Simulation summary

Calculations on Ti2Si2O7 (No. 12) with HSE06 hybrid DFT yield an average volume per atom of 11.0 Å³ per atom.
Calculations on perovskite CaMnO3 (No. 62) with r2SCAN+U+rVV10 yield a maximum on-site magnetic moment of 2.53 Bohr magnetons, a volume magnetization μ_0M of 0.00 T and a ferromagnetic stabilization energy relative to the lowest competing magnetic order of -22 meV per magnetic atom. In the lab, it shows an ordered moment of 2.7 μB (perovskite, for Mn, 97% of Mn as Mn4+).
With r2SCAN meta-GGA, we obtain for Ga2AlSb3(116) (No. 119) a valence band maximum below the vacuum level of 4.84 eV.
With r2SCAN meta-GGA, we obtain for Zr5C3N2 (No. 166) a net magnetization of 0.00 μ_B/atom.
With r2SCAN meta-GGA, we obtain for the dilute limit of Cu doping in NbRe (No. 65) a solution enthalpy ΔH_sol of copper of 1.01 eV, a copper solution energy E_sol at saturation of 1.01 eV, a Cu solute misfit volume ΔV of -1.6 Å^3 and a ΔH_sol(saturation) − ΔH_sol(elemental reference) of 0.00 eV.
With r2SCAN meta-GGA, we obtain for the (21-34) surface of PbSnTe2 (R-3m) a surface formation energy of 0.23 J/m2.
With r2SCAN meta-GGA, we obtain for FeIr3Al4 (No. 123) a B_0 of 240 GPa.
Calculations on BiRhTe (No. 198) with HSE06 hybrid DFT yield a calculated bandgap energy of 0.38 eV.